Calculated properties

* monoclinic W4Ti (100) in C2/m, film thickness 6.5 Å: AM05 electron work function 4.33 eV
* rhombohedral AlGaAu (11-20) in R-3m, film thickness 6.4 Å: GGA-PBE electron work function 4.46 eV
* h-Al2Ti (010), film thickness 6.1 Å: r²SCAN electron work function 4.30 eV
* WNbSi4 in I41/amd, (001) surface, 12.0 Å film: r²SCAN electron work function 4.34 eV
* CoPt, (11-20) film, about 8 Å thick ({110} on the underlying cubic axes), with Ni for the outermost Co: r²SCAN electron work function 4.76 eV
* TiPtSi2, (010) film, about 9 Å thick (on the ordered crystal's own axes), with Ge for the outermost Si: r²SCAN electron work function 4.68 eV
* WRuN in P4/nmm, (100) surface, 4.2 Å film: r²SCAN electron work function 4.64 eV
* cubic SnHf (001) in P213, film thickness 5.6 Å: GGA-PBE electron work function 4.00 eV